Simulation summary

With RPBE//rev-vdW-DF2, we obtain for the reaction Rh(C2H4)2(Cp)* → Rh(cyclo[CCHCHCHCH])(C2H4)2* + H* on Rh(211) precovered with 15.7 H per nm² (A = 1.78 nm²) (remark: the reactant is unbound in this method, so this means little) a barrier height from the adsorbed reactant to the transition state of 0.46 eV.
Calculations on surface decomposition of Mo(NO)* to Mo* + NO* over Mo(110) with RPBE//rev-vdW-DF2 (remark: a ligand is bound by another atom than usual) yield a barrier height from the adsorbed reactant to the transition state of 0.51 eV.
Calculations on the reaction RuO(cymene)* → Ru(cymene)* + O* on Ru(0001) (cymene: p-cymene) with rev-vdW-DF2 (remark: this method missed its lab check) yield a barrier height from the adsorbed reactant to the transition state of 0.15 eV.
With rev-vdW-DF2, we obtain for Ta adatom formation via Ta(CH3C(CH2)(CH3)N)* → Ta* + CH3C(CH2)(CH3)N* on the Si-terminated (10-12) face of TaSi2 (remark: this method missed its lab check; the saddle has no imaginary mode on a rigid slab; the surface itself rearranges) a barrier height from the adsorbed reactant to the transition state of 1.60 eV.
Calculations on the reaction Cu(acac)2* → Cu(acac)* + acac* on Al-terminated θ-CuAl2(001) precovered with 5.5 CH3 per nm² (1.83 nm² cell, acac: acetylacetonate) with optB88-vdW//rev-vdW-DF2 (remark: the same calculation in rev-vdW-DF2 missed its lab check on clean surfaces' barriers; a bond is so stretched that an adsorbate may be little more than its pieces; the layer rearranges into a higher form than its reference, and a lower one may exist; the saddle has no imaginary mode on a rigid slab; the surface itself rearranges) yield a barrier height from the adsorbed reactant to the transition state of 0.51 eV.
Calculations on N(CH3)3(a) → CH3N(CH2)CH3(a) + H(a) on the Ir(111) facet with rev-vdW-DF2 (remark: this method missed its lab check) yield a barrier height from the adsorbed reactant to the transition state of 0.77 eV and an ETS relative to the gas-phase reactant of -0.65 eV.
Calculations on the decomposition of chemisorbed or physisorbed N(CH3)3 to surface-bound CH3N(CH2)CH3 and H on Al/Co-terminated CoAl(110) with optB88-vdW//rev-vdW-DF2 (remark: the same calculation in rev-vdW-DF2 missed its lab check) yield a barrier height from the adsorbed reactant to the transition state of 0.69 eV and an ETS relative to the gas-phase reactant of -0.33 eV.
Calculations on the dissociation step CH3NH(ad) → CH3(ad) + NH(ad) on β-Mo2N(001) with mixed Mo/N termination with optB88-vdW//rev-vdW-DF2 (remark: the same calculation in rev-vdW-DF2 missed its lab check) yield a barrier height from the adsorbed reactant to the transition state of 1.56 eV.
With r2SCAN+rVV10//rev-vdW-DF2, we obtain for bond scission in CCCC* to give CCC* and a carbon adatom on the Si-terminated IrSi(011) facet (axes ordered b < a < c) (remark: the same calculation in rev-vdW-DF2 missed its lab check; the barrier may be too low, as DFT didn't follow the whole path) a barrier height from the adsorbed reactant to the transition state of 1.90 eV.
Calculations on the reaction AlHBr* → AlH* + Br* on W(110) with optB88-vdW//rev-vdW-DF2 (remark: the same calculation in rev-vdW-DF2 missed its lab check) yield a barrier height from the adsorbed reactant to the transition state of 0.28 eV.
Calculations on the surface reaction SiF2I* → SiF2* + I* on the Si-terminated PtSi(011) surface (axes b < a < c) with rev-vdW-DF2 (remark: this method missed its lab check) yield a barrier height from the adsorbed reactant to the transition state of 0.07 eV.
Calculations on surface decomposition of SiF2I* to SiFI* + F* on the Si termination of tetragonal-phase MoSi2(112) with rev-vdW-DF2 (remark: this method missed its lab check; only an estimate, as no saddle converged) yield a barrier height from the adsorbed reactant to the transition state of 0.30 eV.
With optB88-vdW//rev-vdW-DF2, we obtain for the fragmentation of adsorbed CH2NC into CH2 and CN adspecies on Si-terminated CoSi2(111) (remark: the same calculation in rev-vdW-DF2 missed its lab check) a barrier height from the adsorbed reactant to the transition state of 1.01 eV.
With r2SCAN+rVV10//rev-vdW-DF2, we obtain for the reaction SiFI2* → SiFI* + I* on Si-terminated Mo3Si(110) (remark: the same calculation in rev-vdW-DF2 missed its lab check) a barrier height from the adsorbed reactant to the transition state of 0.23 eV.
With r2SCAN+rVV10//rev-vdW-DF2, we obtain for the elementary step cyclo[CH(SiH)CHCHCHCH]_ads → cyclo[CH(Si)CHCHCHCH]_ads + H_ads at the Si-terminated NbSi2(10-12) surface (remark: the same calculation in rev-vdW-DF2 missed its lab check) a barrier height from the adsorbed reactant to the transition state of 0.02 eV.
With r2SCAN+rVV10//rev-vdW-DF2, we obtain for N(CH3)3(ads) → CH3N(CH2)CH3(ads) + H(ads) on Al-terminated Al3Ti(110) (remark: the same calculation in rev-vdW-DF2 missed its lab check) a barrier height from the adsorbed reactant to the transition state of 1.63 eV and an ETS relative to the gas-phase reactant of 0.50 eV.
Calculations on the reaction CH3CCHCCH* → CH3CCH* + CHC* on Si-terminated NiSi2(111) with optB88-vdW//rev-vdW-DF2 (remark: the same calculation in rev-vdW-DF2 missed its lab check) yield a barrier height from the adsorbed reactant to the transition state of 1.89 eV.
With r2SCAN+rVV10//rev-vdW-DF2, we obtain for CH3CHCH2(a) → CH3CHCH(a) + H(a) on the Co(0001) facet (remark: the same calculation in rev-vdW-DF2 missed its lab check) a barrier height from the adsorbed reactant to the transition state of 0.68 eV and an ETS relative to the gas-phase reactant of -0.66 eV.
With rev-vdW-DF2, we obtain for cyclo[CH2CHCHCHCHCHCHCH]* + * → cyclo[CCHCH2CHCHCHCHCH]* + H* over Cu(111) (remark: this method missed its lab check) a barrier height from the adsorbed reactant to the transition state of 1.50 eV.
With RPBE//rev-vdW-DF2, we obtain for the reaction cyclo[C(CCH2)CHCHCHCH]* → cyclo[C(C)CHCHCHCH]* + CH2* on Ni-terminated δ-Ni2Si(100) (axes b < a < c) a barrier height from the adsorbed reactant to the transition state of 1.41 eV and an ETS relative to the gas-phase reactant of 0.05 eV.
With rev-vdW-DF2, we obtain for the reaction (Cp)* → cyclo[CCHCHCHCH]* + H* on Ni/Si-terminated NiSi(111) precovered with 13.0 Si per nm² (A = 1.16 nm²) (remark: this method missed its lab check on clean surfaces' barriers) a barrier height from the adsorbed reactant to the transition state of 1.39 eV, a reverse barrier referenced to the products adsorbed separately of 1.52 eV and a TS energy shift, covered minus clean surface, gas-referenced of 0.67 eV.
Calculations on the decomposition of chemisorbed or physisorbed CH3C(CH)N to surface-bound CH3CCH and N on Co/Si-terminated CoSi(100) with RPBE//rev-vdW-DF2 yield a barrier height from the adsorbed reactant to the transition state of 1.56 eV.
Calculations on SiI3* dissociation to SiI2* and I* on C54-phase TiSi2(131) with mixed Si/Ti termination (indexed with a < b < c) with rev-vdW-DF2 (remark: this method missed its lab check; the path may rise further; the barrier may be far too high, as the path may not begin at the reactant's lowest pose; only an estimate, as no saddle converged; further bonds break past the saddle) yield a barrier height from the adsorbed reactant to the transition state of 0.39 eV.
With RPBE//rev-vdW-DF2, we obtain for the reaction Ta(N(CH3)2)3(NH)* → Ta(N(CH3)2)3* + NH* on N-terminated ε-TaN(10-11) (remark: the saddle has no imaginary mode on a rigid slab) a barrier height from the adsorbed reactant to the transition state of 1.29 eV.